MgInCu₃Ag (space group R3m) by PET-OMAD-S (machine-learned potential) → compression modulus 98 GPa